First-principles data

At the LAK level, Fe3CoNi4B4 (space group Amm2) shows a net magnetic moment μ of 0.82 μ_B/atom.

At the PBE level, Nb$_{2}$Co$_{2}$NiPtSi$_{4}$ (space group C222) shows a net magnetic moment μ of 0.04 μ_B/atom.

According to r²SCAN, InAlAsBi(11$\bar{2}$0) (space group R3m) (6.7 Å thick) has a surface energy per unit area of 0.53 J m-2.

At the PBEsol level, the neutral carbon self-interstitial in Hf$_{2}$ZrC$_{2}$N (space group P3m1) (24-atom supercell at +2.4% equibiaxial strain parallel to (0001), pure elements as reservoirs) (remark: doubtful: it includes the strain energy of another functional's geometry) shows a defect formation enthalpy ΔH$_{f}$ of 3.84 eV.

According to rev-vdW-DF2, B11 ZrAg(1 1 0) (space group P4/nmm) (9.7 Å thick) has a workfunction of 4.37 eV.

According to PBE, the (11-20) surface of Li2TaSbO6 (space group R-3) (5.2 Å film) has a surface energy per unit area of 0.89 J m-2.

At the SevenNet-l3i5+D3(BJ) (machine-learned potential) level, Ca$_{2}$Ti$_{2}$MnO$_{8}$ (space group C2/m) shows a cell volume per atom of 12.1 Å³ per atom.

At the PBEsol level, CdCrTe$_{2}$(0 1 0) (space group R3m) (4.5 Å thick) shows a net magnetic moment μ of 1.00 μ_B/atom.

At the r²SCAN+D3(BJ) level, a freestanding sheet of MgSn$_{5}$O$_{6}$ (space group Pmm2) (2-layer stack) shows an electron band mass of 0.52 m₀.

At the PBE level, BeZn$_{2}$S$_{2}$Te (space group Imm2) shows a cell volume per atom of 20.9 Å³ per atom.

When the (11-20) surface of Re (P63/mmc) is measured, the work function is 5.08 eV (single crystal, (11-20) face, clean surface, field emission). At the PBE level, the (11-20) surface of hcp Re (space group P63/mmc) (9.7 Å film) shows a workfunction of 4.39 eV.

According to PBE, CaMgH$_{4}$(1 0 0) (space group P2$_{1}$/m) (17.3 Å thick) has a height difference between the highest and lowest nuclei in the film of 18.54 angstrom and a minimum nearest-neighbour distance of 1.789 angstrom.

According to PBE, a (100)-oriented film of ordered Zr$_{0.5}$Ti$_{0.5}$Si (film thickness ~8 Å, plane indexed on the ordered lattice) has a density of states N(E) averaged over approximately E$_{F}$ ± 0.2 eV of 0.583 states/eV per atom.

At the r²SCAN level, a freestanding sheet of ordered In$_{0.5}$Ga$_{0.5}$Se$_{0.5}$Te$_{0.5}$ (space group R3m) (3-layer stack) (remark: doubtful) shows an electron affinity (EA) of 4.83 eV.

At the MACE-MPA-0 (machine-learned potential) level, Hf substituting for In in InGaO3 (space group R3c) (1 in 8) shows a substitutional energy of -5.06 eV.

According to LDA, Ti$_{2}$Mo$_{2}$C$_{3}$ (space group R3m) has a density of states N(E) averaged over approximately E$_{F}$ ± 0.4 eV of 0.501 states/eV per atom.